Computed values

Hf₃ZrO (Pm3̄m, cubic) was studied in HSE, where its Poisson's ratio (Hill) equals 0.245, its vL (polycrystal) equals 4.669 km/s, its speed of sound (shear waves, polycrystal) equals 2.712 km/s and its Debye temperature (elastic) equals 339.0 K. HfGe₃Si₂N₈ (R3m, rhombohedral) was studied in GGA-PBEsol, where its min. optical phonon freq. at Γ (imag. as negative) equals 134.8 cm-1, its mean clamped-ion dielectric constant equals 7.104, its lattice thermal conductivity perpendicular to the c axis at 300 K equals 11.22 W/m·K and its mean long-wavelength refractive index equals 2.665. cadmium metasilicate (R3̄, rhombohedral) was studied in HSE, where its formation energy from the elements equals -2.07 eV atom⁻¹. As measured, CdSiO3 (phase not stated) has a formation enthalpy of -1189 kJ/mol (298 K). Within r2SCAN+D3(BJ), GaCl3 (R-3) (at 3 GPa) is found to have a lattice parameter along the a axis of 5.882 Å, a length of lattice vector c of 16.54 Å, a density ρ of 3.539 g/cc, a mean nearest-neighbour (NN) spacing of 2.345 Å and an average Ga-site bond length (6 nearest neighbors) of 2.346 Å. As measured, GaCl3 (phase not stated) at ambient pressure has a density of 2.47 g/cm³ (298 K). TaTiCo₆ (P4/mmm, tetragonal) was studied in GGA-PBEsol, where its V/N equals 11.3 Å³/atom. Within GFN1-xTB (tight binding), In₅NP₄ (R3m, rhombohedral) (remark: without LO-TO splitting) is found to have a highest phonon wavenumber at q = 0 (without LO–TO splitting) of 416 cm-1. Within GFN1-xTB (tight binding), Ga6As5Sb (P3m1) is found to have a bulk elastic modulus of 56 GPa. SrCaCu2Si2 (P4mm) was studied in GGA-PBEsol, where its bulk elastic modulus equals 56 GPa. BaCaAu₄Si₄ (Cmmm, orthorhombic) was studied in HSE, where its DOS near EF (about ±0.4 eV) equals 0.278 states/eV per atom, its highest Γ-point phonon frequency of the simulation cell equals 398.3 cm-1 and its energy of mixing ΔE_mix (reference states: CaAu₂Si₂ and BaAu₂Si₂, both in space group I4/mmm) equals 12.87 meV per atom. YHBr₂ (P6₃/mmc, hexagonal) was studied in HSE06+D3(BJ), where its theoretical E_gap equals 4.54 eV. In2GaAl3As4Sb2 (Cm) was studied in GGA-PBEsol, where its V/N equals 26.5 Å³/atom. Ca2Rh3As (R-3m) (-1% biaxial strain in the (0001) plane) was studied in r²SCAN, where its strain perpendicular to the (0001) plane equals 0.782 %. Within r²SCAN, TaVMoRu (P4mm, tetragonal) (+0.5% isotropic strain within the (100) plane) is found to have a DOS near EF (about ±0.2 eV) of 0.378 states/eV per atom, a ⟨vF⟩ of 3.962 10⁵ m/s, a strain energy of 1.233 meV per atom and a mean in-plane stress (negative in compression) of 2.535 GPa. SrLaCu₄Si₄ (Cmmm, orthorhombic) was studied in PET-OMAD-S (machine-learned potential), where its formation energy from the elements equals -0.51 eV atom⁻¹. Within r²SCAN, MoNiCu (I4mm, tetragonal) is found to have a min. optical phonon freq. at Γ (imag. as negative) of 161.8 cm-1. Within HISS+SOC, TiRu₂ (Fd3̄m, cubic) is found to have a V/N of 14.7 Å³/atom. Within HSE, In₂AlP₃ (P3m1, trigonal) is found to have a theoretical minimum direct energy gap of 2.028 eV. CsLiMgTe₂ (I4̄m2, tetragonal) was studied in SCAN+rVV10, where its formation energy from the elements equals -1.22 eV atom⁻¹. PbSiCSn (R3m, rhombohedral) was studied in HSE (remark: without LO-TO splitting), where its highest phonon wavenumber at q = 0 (without LO–TO splitting) equals 819 cm-1. Ag₃NbS₃Se (R3m, rhombohedral) was studied in GGA-PBEsol, where its Debye temperature (elastic) equals 195.1 K. Within PET-OMat-S (machine-learned potential), YHf₂Ir₂ (Fmmm, orthorhombic) is found to have a V/N of 21.9 Å³/atom. Within r2SCAN+SOC, hafnium monosilicide (P6₃/mmc, hexagonal) is found to have a DOS near EF (about ±0.2 eV) of 0.150 states/eV per atom and an energy per atom referenced to the Cmcm structure of 649.1 meV per atom. Y3Lu3WO12 (R3) was studied in BEEF-vdW, where its formation energy from the elements equals -3.40 eV atom⁻¹. Within GGA-PBEsol, BaSrAg₂Se₃ (Cm, monoclinic) is found to have a V/N of 26.0 Å³/atom. MgCdZn₂Te₄ (R3m, rhombohedral) was studied in MACE-MPA-0 (machine-learned potential), where its formation energy from the elements equals -0.58 eV atom⁻¹. Hg₂AgAlTe₄ (I4̄2m, tetragonal) was studied in GGA-PBEsol, where its single-crystal elastic constant C44 equals 22.36 GPa, its Poisson's ratio (Hill) equals 0.345, its vL (polycrystal) equals 3.143 km/s, its speed of sound (shear waves, polycrystal) equals 1.530 km/s and its Debye temperature (elastic) equals 160.9 K. HfSnO₄ (P2/c, monoclinic) was studied in PET-OMAD-S (machine-learned potential), where its V/N equals 13.8 Å³/atom. Within LDA, RuNi₂Cu (P6̄m2, hexagonal) is found to have a DOS near EF (about ±0.2 eV) of 1.059 states/eV per atom and a ⟨vF⟩ of 3.230 10⁵ m/s. Within HSEsol, Ti6ZnSi (Pm-3) is found to have a V/N of 15.3 Å³/atom. Within PET-OMAD-S (machine-learned potential), LiVTe₂ (P6₃/mmc, hexagonal) (remark: without LO-TO splitting) is found to have a highest phonon wavenumber at q = 0 (without LO–TO splitting) of 312 cm-1. Within r²SCAN, wolframite-type scandium orthoniobate (P2/c, monoclinic) is found to have a Hill-averaged shear modulus GH of 69.16 GPa, a Hill Young's modulus EH of 183.9 GPa, a highest Γ-point phonon frequency of the simulation cell of 820.6 cm-1, a Poisson's ratio (Hill) of 0.329, a vL (polycrystal) of 7.537 km/s and a speed of sound (shear waves, polycrystal) of 3.804 km/s. ZrAuBr₆ (P1̄, triclinic) was studied in r2SCAN+D3(BJ), where its min. optical phonon freq. at Γ (imag. as negative) equals 37.49 cm-1.